Calculated properties

formula & system & method & remark & result \\
\hline
hydroxylated m-HfO$_{2}$($\bar{1}$11) (2.3 terminal OH/nm², 2.3 bridging OH/nm²) & Mo(CO)6 adsorbed, 1.31 nm² cell & transition-state theory on HSE06-D3(BJ)//r2SCAN+rVV10 & not checked against measurements & activation energy of non-dissociative desorption at 250 °C (Arrhenius) 0.87 eV; log10 of the rate constant for non-dissociative desorption in s⁻¹ at 150 °C 7.2; log10 of the rate constant for non-dissociative desorption in s⁻¹ at 250 °C 9.2; log10 of the rate constant for non-dissociative desorption in s⁻¹ at 350 °C 10.6; log10 of the rate constant for non-dissociative desorption in s⁻¹ at 450 °C 11.5 \\
bare W(110) & tricarbonyl(trimethylenemethane)ruthenium adsorbed on a full inhibitor layer of butanethiol (bound by BuSH → C4H9S* + ½ H2; 6.1 per nm²), less one molecule per cell,, 1.48 nm² cell & transition-state theory on optB88-vdW//r2SCAN+rVV10 & not checked against measurements; the reference layer relaxed to a lower form; with estimated vibrations & activation energy of non-dissociative desorption at 250 °C (Arrhenius) 0.63 eV; log10 of the rate constant for non-dissociative desorption in s⁻¹ at 150 °C 10.1; log10 of the rate constant for non-dissociative desorption in s⁻¹ at 250 °C 11.5; log10 of the rate constant for non-dissociative desorption in s⁻¹ at 350 °C 12.5 \\
clean (110) facet of Cu & MoO2Cl2 adsorbed, 1.08 nm² cell & transition-state theory on r2SCAN+rVV10 & a structure isn't fully relaxed & activation energy of non-dissociative desorption at 250 °C (Arrhenius) 2.82 eV; log10(ν$_{des}$ / s⁻¹) for desorption of the intact molecule at 250 °C 17.6; log10 of the rate constant for non-dissociative desorption in s⁻¹ at 150 °C -16.0; log10 of the rate constant for non-dissociative desorption in s⁻¹ at 250 °C -9.5; log10 of the rate constant for non-dissociative desorption in s⁻¹ at 350 °C -5.2; log10 of the rate constant for non-dissociative desorption in s⁻¹ at 450 °C -2.1 \\
beta-Si$_{3}$N$_{4}$ (0001) with 6.0 OH and 6.0 NH groups per nm² & (benzene)(1,3-cyclohexadiene)ruthenium adsorbed, 1.50 nm² cell & transition-state theory on optB88-vdW//r2SCAN+rVV10 & not checked against measurements; the slab has a lower form & activation energy of non-dissociative desorption at 250 °C (Arrhenius) 0.74 eV; log10 of the rate constant for non-dissociative desorption in s⁻¹ at 150 °C 9.3; log10 of the rate constant for non-dissociative desorption in s⁻¹ at 250 °C 11.0; log10 of the rate constant for non-dissociative desorption in s⁻¹ at 350 °C 12.1; log10 of the rate constant for non-dissociative desorption in s⁻¹ at 450 °C 12.9 \\